Computed values

orthorhombic Fe3Pd [Pmmn, orthorhombic] by EAM (force field) => shear modulus (Hill average) 39.68 GPa, Young's modulus (Hill average) 108.8 GPa, Poisson's ratio (Hill average) 0.371, longitudinal speed of sound in a polycrystal 4.628 km/s, transverse speed of sound in a polycrystal 2.098 km/s, elastic Debye temperature 302.5 K
orthorhombic UVC2 [Pnma, orthorhombic], +1.5% [001] uniaxial strain by r²SCAN => longest distance from C to its first shell of neighbours 2.448 Å, mean transverse strain -0.444 %